the gas-phase ion-pair formation e⁻ + SiEt2Cl2 → SiEt2Cl⁺ + Cl⁻ + e⁻ by r2SCAN-D4//ωB97X-D3(BJ) (remark: not checked against measurements) => thermochemical threshold energy at 0 K 7.88 eV
Ru(EtCp) adsorbed on Ru(0001) by RPBE//rev-vdW-DF2 (remark: the same calculation in rev-vdW-DF2 missed its lab check) => formation energy (against Ru(s), CH4(g) and H2(g)) 7.75 eV
O interstitial in an amorphous In-Zn mixed oxide (In:Zn = 1:1 by moles of metal), at a site where it rests at charge 0 as a peroxide ion, with O bonded to Zn at 1.97 Å, In at 2.33 Å, In at 2.40 Å, and O bonded to In at 2.17 Å, Zn at 2.35 Å, In at 2.38 Å by HSE06 (remark: a learned potential made the glass; not checked against measurements, and a related check on crystals missed; a single hole may be bound too weakly; one site in one model) => effective correlation energy U -0.72 eV
the gas-phase dissociative electron attachment e⁻ + ZnBr2 → ZnBr + Br⁻ by ωB97M-V//ωB97X-D3(BJ) (remark: not checked against measurements) => thermochemical threshold energy at 0 K 0.54 eV
Cp(ads) → cyclo[CCHCHCHCH](ads) + H(ads) on NiSi(111) (Ni/Si termination) by rev-vdW-DF2 (remark: this method missed its lab check) => activation barrier from the adsorbed reactant 1.64 eV
tetragonal (P42/nmc) phase of HfO2 doped with Er on 12.5% of cation sites, with 3.12% of the O sites vacant for charge compensation, stress-free, Hf28Er4O62 SQS supercell, one configuration by r2SCAN+rVV10 (remark: the tetragonal cell is distorted, and is tetragonal only on average) => density 10.375 g/cm³, effective polar phonon frequency 244 cm-1
AlMe3 adsorbed on bare ZrN(100), coverage 0.73 per nm², intact by vdW-DF2 => shortest bond from adsorbate Al to surface N 1.97 Å
the gas-phase dissociative ionization e⁻ + SnCl2(OMe) → SnCl2 + OCH3⁺ (rearranged) + 2 e⁻ by PBE0-D3(BJ)//ωB97X-D3(BJ) (remark: not checked against measurements) => thermochemical threshold energy at 0 K 8.59 eV
4H-SiC (P63mc) with Ge on 2.08% of the C sites (1.0×10²¹ cm⁻³), periodic array of neutral dopants, site beside 4 Si (quasi-cubic), at the undoped r2SCAN lattice, site symmetry 3m, no spin-orbit coupling by TASK on r2SCAN geometries (remark: not checked against measurements; another form is close in energy, and other methods may prefer it) => band velocity relative to the undoped band's (corrected for the array's band folding, conduction band, at the level that one electron per dopant would reach) 0.97, spectral weight kept by the unfolded band (conduction band, at the level that one electron per dopant would reach) 94 %, share of the band on Ge (conduction band, at the level that one electron per dopant would reach) 1.7 %, share of the band on the replaced atom before doping (conduction band, at the level that one electron per dopant would reach) 1.0 %
gaseous Ru(NMe2)2⁺, doublet, cation of: bis(dimethylamido)ruthenium by ωB97X-D3(BJ) => Ru-N distance (center to ligand) 1.809 Å, N-Ru-N angle 112 degrees
underdense amorphous InGaZnO4 of density 5.53 g/cm³, Ga atom (bonded to 4 O; 3.07 Å from the defect) at an O vacancy holding two H (charge +2; as one H on metal and a hydroxyl; the missing O was bonded to 4 In; nearest metals In at 2.3 Å, In at 2.3 Å, In at 2.3 Å, In at 2.6 Å and Ga at 3.6 Å) by LAK on r2SCAN geometries (remark: such values missed their lab check; a learned potential made the glass) => quadrupole coupling C_Q of ⁷¹Ga 16.1 MHz
gaseous ScO(OH), name: hydroxooxoscandium by r2SCAN-D4//ωB97X-D3(BJ) (remark: not checked against measurements) => vertical ionization energy 9.35 eV, adiabatic ionization energy 8.67 eV, vertical electron affinity 0.87 eV, adiabatic electron affinity 1.00 eV, anion vertical detachment energy 1.02 eV